## monoclinic hafnium(IV) oxide (space group P2₁/c), yttrium at the hafnium position
hybrid DFT (HSE06) results
remark: the host may rearrange around Y_Hf(+1)
net spin magnetic moment m_s at defect charge +1: 2 μB